Compound	System	Method	CN_eff(W)	Mean bond length around W [angstrom]	CN_eff(O)	Mean bond length around O [angstrom]
antipolar orthorhombic Pbca Hf0.5Zr0.5O2 with cation fractions of 12.5% aluminum and 6.25% tungsten	fully relaxed, single Hf13Zr13Al4W2O64 SQS	r²SCAN+rVV10	6.0	1.950	3.2	2.090